{"compound": "polar o-phase (Pca21) Hf0.5Zr0.5O2 (010) film with 7 layers of metal ions and vacuum on both sides", "system": "polar axis c, Hf and Zr in alternate planes, bare", "method": "r2SCAN+rVV10", "remark": "not checked against measurements", "CN_eff (cation layer 7 from the higher-E_vac side)": 5.4}
{"compound": "gaseous C2F5CH=CH2", "system": "name: 3,3,4,4,4-pentafluoro-1-butene", "method": "r2SCAN-D4//ωB97X-D3(BJ)", "remark": "not checked against measurements; the ion is at best metastable; a dipole-bound anion wouldn't show in this basis", "AEA (highly stretched anion) [eV]": 0.19}
{"compound": "reaction Ni(CH3N(CH2)CH2CH(CH3)O)* → Ni* + CH3N(CH2)CH2CH(CH3)O* on Ni-terminated δ-Ni2Si(100) (axes b < a < c)", "method": "r2SCAN+rVV10//rev-vdW-DF2", "remark": "the same calculation in rev-vdW-DF2 missed its lab check; the barrier may be too low, as DFT didn't follow the whole path; DFT didn't follow the whole path", "barrier height from the adsorbed reactant to the transition state [eV]": 1.06}
{"compound": "beta-silicon nitride", "system": "substitutional Cr on the Si site, charge +1, spin 1/2, about Cs symmetry, nucleus: Si with 4 N at 1.72 to 1.77 Å, 3.06 Å from the atom with the most spin", "method": "HSE06", "remark": "the isotropic part lacks core polarization", "²⁹Si HFC Axx (principal value of smallest magnitude) [MHz]": -9.48, "intermediate-magnitude principal value of the ²⁹Si hyperfine tensor [MHz]": -9.63, "²⁹Si A-tensor eigenvalue of greatest magnitude [MHz]": -13.7}
{"compound": "unimolecular decomposition of FeH2(CO)2(g) to FeH(CO)2(g) and H(g)", "method": "r2SCAN-D4//ωB97X-D3(BJ)", "remark": "not checked against measurements; a ground state's spin is unsure", "BDE at 0 K [eV]": 2.69}
{"compound": "amorphous oxide with a metal composition of In:Ga:Zn = 1:3:2", "system": "O atom (neighbours Ga at 1.87 Å (which has 4 O), Ga at 1.88 Å (4 O), Ga at 2.04 Å (5 O)), defect-free, quenched sample 2, 1 eV broadening, energy scale calibrated to ZnO's measured peak", "method": "LAK with a full core hole on r2SCAN geometries", "remark": "such values missed their lab check; a learned potential made the glass", "O K-edge XANES onset energy at σ = 0.25 Mb [eV]": 532.88, "center of mass of the O K-edge XAS spectrum between 528 and 548 eV [eV]": 538.43, "photon energy of the 1st of 2 absorption maxima at the oxygen K edge [eV]": 534.9, "hν at the 2nd of 2 O K-edge absorption maxima [eV]": 543.3}
{"compound": "substitutional Cu on Ni sites at the Σ3 (111)[1-10] STGB in CsCl-structured NiAl", "system": "3.52 solute atoms per nm²", "method": "PBEsol + Landauer transport", "remark": "the same calculation in r2SCAN missed its lab check on pure metals' clean boundaries; may not be converged", "solute-induced increase in specific grain boundary resistance [fΩ m²]": 0.036, "AR [fΩ m²]": 0.716, "mean electron reflectivity [%]": 43.7, "Landauer conductance per unit area [×10¹⁵ S/m²]": 0.6106}
{"compound": "F/Si(100)-(2×1) (two F per dimer, one on each atom)", "system": "one impact of a neutral 25 eV Ar atom, incident along the normal, aimed at a point 0.1 Å from the highest Si atom, on a line that passes 0.59 Å from F 1.5 Å above the top and 0.10 Å from Si at the top, slab at 0 K, depths below the host's highest atom, negative above it", "method": "r2SCAN molecular dynamics", "remark": "one trajectory, not a mean", "Ek(slab) after 289 fs [eV]": 9.44, "Ek(slab) after 415 fs [eV]": 6.41}
{"compound": "monoclinic (P21/c) HfO2", "system": "clamped to the polar phase's (111) plane at +3% biaxial strain, in its own lowest orientation", "method": "r2SCAN+rVV10", "remark": "not checked against measurements", "calculated bandgap [eV]": 4.76}
{"compound": "the reaction CH3CH2CH2CH3* → CH3CH2CH2CH2* + H* on Al-terminated γ-TiAl(110)", "method": "harmonic transition-state theory on optB88-vdW//rev-vdW-DF2", "remark": "the same calculation in rev-vdW-DF2 missed its lab check on barriers; a lower minimum than the products' lies just after the saddle", "log10(k_rev/s⁻¹) at 300 °C, per site at unit coverages": 1.1}
{"compound": "m-zirconia", "system": "F–vacancy defect pair (F_O–V_O), charge 0, spin 1/2, on the O site with 4 Zr at a mean 2.21 Å and the O site with 3 Zr at a mean 2.09 Å, about C1 symmetry, nucleus: Zr with 6 O at 2.09 to 2.26 Å, 3.34 Å from the atom with the most spin", "method": "PBEsol on HSE06 geometries", "remark": "not checked against measurements", "⁹¹Zr nuclear quadrupole coupling constant (NQCC) [MHz]": -38.0}
{"compound": "isolated neutral Mg–Kr atom pair", "system": "lowest electronic state found, classical scattering by the repulsive part of the potential, by centre-of-mass energy", "method": "scalar-relativistic CCSD(T)", "remark": "not checked against measurements", "diffusion cross section at 100 eV [Å²]": 3.60, "diffusion cross section at 300 eV [Å²]": 1.95, "diffusion cross section at 1000 eV [Å²]": 0.957, "diffusion cross section at 3000 eV [Å²]": 0.433}
{"compound": "bare Cu(111) surface", "system": "Cl atom (bonded to Ta, and to Cu of the surface; one of 4 alike) of intact adsorbed TaCl5, coverage 1.14 per nm²", "method": "PBEsol ΔSCF on r2SCAN+rVV10 geometries", "remark": "its lab check passed, but had no case like this", "Cl 2p3/2 BE (vs. EF, one-point calibration to experiment) [eV]": 198.76}
{"compound": "electron-induced dipolar dissociation of gaseous HfH2Cl2 into Cl⁻ and HfH2Cl⁺", "method": "PBE0-D3(BJ)//ωB97X-D3(BJ)", "remark": "not checked against measurements", "thermochemical onset at 0 K [eV]": 9.35}
{"compound": "disordered RuO2 layer on Ru(0001), with 3.8 OH per nm² (a model of ruthenium's native oxide)", "system": "butylphosphonic acid adsorbed, 1.57 nm² cell", "method": "r2SCAN+rVV10", "remark": "a lower, reacted state exists; one patch of a glass that a learned potential made", "shortest adsorbate–surface O–Ru distance (O of the adsorbate, Ru of the surface) [Å]": 2.06, "shortest adsorbate–surface H–O distance (H of the adsorbate, O of the surface) [Å]": 1.51, "maximum relative elongation of the molecule's O–H bonds on adsorption [%]": 6, "net Bader charge of the adsorbed molecule [e]": 0.12}
{"compound": "Ti-substituted Al3Ti(110) (Al-terminated, one Al → Ti, site depth 4.0 Å)", "method": "BEEF-vdW on rescaled rev-vdW-DF2 geometries", "remark": "the same calculation in rev-vdW-DF2 missed its lab check on pure metals", "Ti_Al defect formation energy with chemical potentials from solid Ti and solid Al [eV]": 0.30}